PBEsol ΔSCF on r2SCAN+rVV10 geometries run on amorphous Al2O3 with 7.2 OH groups/nm², surface O atom (bonded to H and 2 Al; donating an H bond to O; 2.5 Å below the adsorbate-free surface's top heavy atom) beside intact adsorbed TiBr4, 0.90 nm⁻² coverage (remark: its lab check passed, but had no case like this; one small patch, and a learned potential made the glass; the surface is metastable, as it has a lower form; partly dissociated, with a bond stretched by over 18%; a bond of the surface opens) finished: O 1s XPS binding energy referred to the vacuum level of the surface before adsorption and calibrated to a single measured peak = 537.80 eV, oxygen 1s core-electron binding energy shift (ΔCEBE) from the same level in the substrate = 1.76 eV
RPBE ΔSCF on r2SCAN+rVV10 geometries run on Ru(0001) with a quarter monolayer of atomic oxygen adsorbed at hcp hollows in a (2×2) arrangement, surface O atom (bonded to 3 Ru; level with the surface's top heavy atom; one of 4 alike) finished: O 1s BE (vs. EF, one-point calibration to experiment) = 530.24 eV